Computed values

| Crystal | Space group | Case | Method | Remark | Result |
|---|---|---|---|---|---|
| an isolated pair of neutral Ne and Tl atoms | - | lowest electronic state found, relative to the separate atoms | scalar-relativistic ωB97M-V | not checked against measurements; lacks spin-orbit coupling, which matters here | interatomic potential energy U(r) at r = 2.6 Å 0.152 eV; interatomic potential energy U(r) at r = 2.8 Å 0.056 eV; interatomic potential energy U(r) at r = 3 Å 0.013 eV |
| reaction AlFI(g) + e⁻ → AlF⁺(g) + I⁻(g) + e⁻ | - | - | CCSD(T)//ωB97X-D3(BJ) | not checked against measurements | Eth (thermochemical, 0 K) 8.10 eV |
| monoclinic Ga₂O₃ | - | vacancy-hydrogen pair (V_O–Hᵢ), charge +1, at a 3-fold site of O, Cs symmetry, local vibrational mode: the only one, mainly a stretch of Ga-H | r²SCAN | the H fills the vacancy | harmonic wavenumber ν̃ 1645 cm-1; wavenumber ν̃ in the harmonic approximation for ²H on the defect's H site 1173 cm-1 |
| InGaZnO₄ (amorphous, low density, 5.53 g/cm³) | - | Zn atom (neighbours O at 1.96, 1.99, 2.02 and 2.04 Å; nearest metal In at 2.99 Å; 2.67 Å from the defect) at interstitial H (charge +1; as a hydroxyl; nearest metals Zn at 2.4 Å, Zn at 2.5 Å, Zn at 2.7 Å, In at 3.1 Å and Ga at 3.4 Å) | LAK ΔSCF on r2SCAN geometries | not checked against measurements; a learned potential made the glass; includes a lasting rearrangement of the glass; without the cell's charged background, about 0.2 eV higher per unit of positive charge | Zn 2p BE shift vs. mean Zn BE of the defect-free film 0.14 eV |
| diamond cubic Si | Fd-3m | Al on Si's site next to In on Si's site, charge -1, spin 1/2, about C3v symmetry, nucleus: Si with 3 Si at 2.34 to 2.35 Å and 1 Al at 2.39 Å, 2.39 Å from the atom with the most spin, mean of 3 alike | HSE | the isotropic part lacks core polarization | ²⁹Si a_iso -7.40 MHz; axial component b of the ²⁹Si hyperfine tensor (A∥ = a + 2b) -2.29 MHz |
| silicon vacancy near the interface between SiO₂ and Si(001) in model 3 | - | 3.3 Å into the Si from interface 2, at a site bonded to 4 Si | HSE | one site in one model; one charge is only metastable; the defect moves or rebonds away from this site; a nearby site is lower; this method missed its lab check | defect level (+2/+1) above EV of silicon -0.30 eV; EC − Et (+2/+1, Si) 1.43 eV; ε(+2/+1) − E_VBM, a-SiO₂ 3.85 eV; CTL (+2/+1) depth below the a-SiO₂ CBM 3.62 eV |
| isolated neutral Mn–Tl diatomic system | - | state: lowest found, energy reference: free atoms | scalar-relativistic r2SCAN | not checked against measurements; lacks spin-orbit coupling, which matters here | interatomic potential energy U(r) at r = 1.6 Å 15.58 eV; interatomic potential energy U(r) at r = 1.8 Å 6.222 eV; interatomic potential energy U(r) at r = 2 Å 2.172 eV; interatomic potential energy U(r) at r = 2.2 Å 0.473 eV; interatomic potential energy U(r) at r = 2.4 Å -0.483 eV; interatomic potential energy U(r) at r = 2.6 Å -0.868 eV |
| wurtzite GaN with Mg on 12.5% of the cation sites and Si on 12.5% of the cation sites | - | stress-free, one quasi-random Ga36Mg6Si6N48 cell | HSE | the same calculation in r2SCAN+rVV10 missed its lab check | in-plane optical dielectric constant (perpendicular to c) 4.87; high-frequency relative permittivity ε∞ along c 5.02 |
| Si (Fd-3m) with Bi on 3.12% of the Si sites (1.5×10²¹ cm⁻³) | - | periodic array of neutral dopants, at the undoped r2SCAN lattice, no spin-orbit coupling | HSE06 on r2SCAN geometries | not checked against measurements | Fermi energy measured from the bottom of the conduction band for rigid filling of the undoped host bands with as many electrons 0.358 eV; D(EF) for rigid bands of the pure host at matched electron density 7.6e+21 per eV per cm³ |
| amorphous In-Ga-Zn oxide (In:Ga:Zn = 2:1:3) | - | O atom (bonded to 1 In, 1 Ga and 2 Zn; 3.35 Å from the defect) at an O vacancy (charge 0; the missing O was bonded to 1 In, 1 Ga and 2 Zn; nearest metals Zn at 1.7 Å, In at 1.7 Å, Ga at 2.0 Å, Zn at 2.4 Å and Zn at 3.5 Å) | r²SCAN | such values missed their lab check; a learned potential made the glass; it may ionize in a larger cell; includes a lasting rearrangement of the glass | ¹⁷O C_Q -2.66 MHz; quadrupole asymmetry parameter η 0.87 |
| the reaction Ti(N(CH3)2)3(NH2)(Cp)* → Ti(N(CH3)2)3(Cp)* + NH2* on N/Ti-terminated TiN(100) | - | - | rev-vdW-DF2 | - | Ti-N bond length in the transition state (breaking bond) 3.32 Å; magnitude of the imaginary vibrational wavenumber at the saddle point, slab kept rigid 43 cm-1; Bader charge on the adsorbate in the transition state (net) -0.61 e; ZPE difference between transition state and initial state -0.19 eV |
| gas-phase ion-pair formation e⁻ + BCl3(NCMe) → BCl3⁻ + MeCN⁺ + e⁻ | - | NCMe: acetonitrile | CCSD(T)//ωB97X-D3(BJ) | not checked against measurements | Eth (thermochemical, 0 K) 11.95 eV |